Simulation summary

Calculations on Bi at the S position (site 2 of 3) in Pb₆S₅Te in P3̄m1 (1/15 substitution) with LDA (remark: doubtful: the moment doesn't fit the electron count, so bands are partly filled on this k-mesh) yield a total spin moment per cell of 0.576 Bohr magnetons and a maximum site-projected spin moment of 0.160 Bohr magnetons.

With r²SCAN, we obtain for Al substituting for Zn in BaZnGe3 in I4mm (1 in 5) a length of lattice vector a of 4.764 Å, a cell length c of 9.986 Å, a ⟨d⟩ from the doped site to its 5 NNs of 2.644 Å and a relative variation of the volume per atom of 0.549 %.